Within LDA, the (100) surface plane of monoclinic NaAgF2 in C2/m, monoclinic (thickness t = 13.6 Å) is found to have an electron affinity (EA) of 4.30 eV. The (010) surface of In2Ga3As3Sb2 in Cm (6.4 Å film) was studied in PBEsol, where its electron affinity (EA) equals 4.64 eV. Within r2SCAN+D3(BJ), a sheet of orthorhombic BSe in Fmm2, orthorhombic (1-layer-thick film) is found to have an electron affinity (EA) of 2.87 eV. A (001) film of ZnWO4 (~8 Å slab cut parallel to {101} of the tetragonal parent structure, with S occupying the outermost O sites) was studied in GAM, where its electron affinity (EA) equals 5.43 eV. The (11-20) surface plane of rhombohedral CuSiAsS in R3m, rhombohedral (thickness t = 7.5 Å) was studied in r2SCAN, where its electron affinity (EA) equals 4.69 eV. The (100) surface plane of tetragonal MgHg2Zn2Se5 in I-4m2, tetragonal (thickness t = 4.2 Å) was studied in r2SCAN, where its electron affinity (EA) equals 3.80 eV. Within HSE06, the (11-20) surface plane of trigonal RaPbTeO6 in P312, trigonal (thickness t = 8.3 Å) is found to have an electron affinity (EA) of 4.81 eV. The (100) surface plane of orthorhombic Cu2GeSe3 in Cmc21, orthorhombic (thickness t = 5.8 Å) was studied in r2SCAN, where its electron affinity (EA) equals 4.40 eV. The (11-20) surface of FrScSe2 in P63/mmc (10.0 Å film) was studied in HSE06, where its electron affinity (EA) equals 1.84 eV. Within r2SCAN, the (010) surface plane of monoclinic ScO2 in C2/m, monoclinic (thickness t = 5.0 Å) is found to have an electron affinity (EA) of 1.68 eV. The (100) surface of B5As3Sb2 in C2 (11.7 Å film) was studied in PBEsol, where its electron affinity (EA) equals 5.00 eV. Within HSE06, the (001) surface plane of monoclinic Ba2SnTe3 in C2/c, monoclinic (thickness t = 18.1 Å) is found to have an electron affinity (EA) of 2.10 eV.